formula  case  method  remark  result
O-vacancy defect near the interface of an amorphous HfO2 film on amorphous InGa3Zn2O8  a-InGa3Zn2O8 side, 6.3 Å from interface 1, local coordination 2 Ga + 1 In  HSE06  one site in one model; a metastable level; this method missed its lab check; includes rebonding  vertical transition level relative to the a-InGa3Zn2O8 valence band maximum, q = +1 → 0 2.86 eV; E(q = 0, geometry of q = +1) − E(q = 0, relaxed geometry) 1.52 eV; vertical transition level relative to the a-InGa3Zn2O8 valence band maximum, q = 0 → +1 0.25 eV; E(q = +1, geometry of q = 0) − E(q = +1, relaxed geometry) 1.09 eV; mass-weighted atomic displacement on charge capture or emission, ΔQ (+1/0) 15.3 amu^½ Å
O-vacancy defect near the interface of an amorphous Al2O3 film on amorphous InGa3Zn2O8  5.2 Å deep in the a-Al2O3 layer measured from interface 1, bonded to 4 Al  HSE06  one site in one model; one charge is only metastable; this method missed its lab check; includes rebonding  vertical transition level relative to the a-InGa3Zn2O8 valence band maximum, q = 0 → +1 1.95 eV; E(q = +1, geometry of q = 0) − E(q = +1, relaxed geometry) 1.68 eV; mass-weighted atomic displacement on charge capture or emission, ΔQ (+1/0) 7.2 amu^½ Å